Simulation summary

DFT (r2SCAN) gives SrLaNi₈B₂(112̄2) (P6/mmm) (without spin polarization) a work function Φ of 3.43 eV.